First-principles data

NaLi2C12 [P6/mmm, no. 191], spin-orbit: if heavy by isotropic Eliashberg theory in r²SCAN => isotropic Eliashberg T_c (r2SCAN, SOC-corrected where applicable) 0.8 K
ScCo2In [Fm-3m, no. 225], (210) surface by r²SCAN => γ_surf 1.8 J/m2
MgNb2O4 [Pnnm, no. 58] by r²SCAN+rVV10 => ΔE_f -2.8 eV per atom
Li3AgPb2Te4 [P-3m1, no. 164] by Meep, on r²SCAN+rVV10 with the gap of HSE06 => polarization extinction ratio (PER) of the wire grid at 365 nm 60.5 dB, wire-grid polarizer transmittance at 365 nm 58 %
ScSiTe3 [R-3], temperature: 300 by derived from AMSET without the carriers' screening of phonons (r²SCAN's bands fitted to HSE06's, with spin-orbit coupling), and from the phonons' Boltzmann equation (r²SCAN+rVV10) => peak n-type ZT at 600 K with the lattice thermal conductivity scaled from 300 K 0.43
Ga11Ti2V11O48 [P1] by r²SCAN => average volume per atom 10 Å3/atom
titanium niobium oxide [P1, no. 1] by HSE06 => ion-clamped dielectric constant 4.69, lowest Γ-point optical vibrational wavenumber 58 cm^-1, frequency of the highest optical mode at the Γ point (LO–TO splitting included) 1073 cm^-1
Nb2InN [P6_3/mmc, no. 194], spin-orbit: if heavy by anisotropic Eliashberg theory in r²SCAN => anisotropic Migdal–Eliashberg critical temperature T_c (r²SCAN, SOC-corrected where applicable) 11.2 K
Ba3CaRu2O9 [P63/mmc] by r²SCAN => calculated E_g 1.4 eV
BeGaAsTe [P3m1, no. 156], carriers: electrons by HSE06 => HSE06 electron effective mass along the lightest direction 0.12 m0, largest principal electron effective mass (HSE06) 2.03 m0, assured m*_DOS,e (HSE06) 0.24 m0, electron complexity factor (HSE06) 1.7, assured HSE06 conduction-band complexity factor 1.7, smallest HSE06 direct gap between the first and second conduction bands near the band edge 0.59 eV
CsHg2AlTe4 [P3_121, no. 152], temperature: 300 by Boltzmann equation in PET-MAD, on a structure that the potential relaxed and DFT didn't => relative weight of the Wigner coherence term in κ_lat at 300 K (BTE with an ML interatomic potential) 46.00 %, four-phonon scattering rate normalized to the total rate for heat-carrying phonons at 300 K (BTE with MLP force constants) 21.0 %, phonon mean free path at 50% cumulative lattice thermal conductivity at 300 K (BTE, machine-learning potential) 5.0 nm, a-axis lattice thermal conductivity at 300 K (BTE, machine-learned potential) 0.30 W/m·K, lattice thermal conductivity along the b axis at 300 K from the Boltzmann transport equation with a machine-learning potential 0.30 W/m·K, c-axis κ_lat at 300 K from Boltzmann transport with a machine-learned force field 0.15 W/m·K
Y3Sb2Te3 [I4/mmm] by a learned potential, on a structure that the potential relaxed and DFT didn't => MLIP-relaxed volume (no DFT relaxation) 29.20 Å3/atom, E_f (MLIP energy and geometry, not DFT-relaxed) -1.394 eV per atom, MLIP energy above competing phases (MLIP-relaxed structure, no DFT relaxation) 33 meV per atom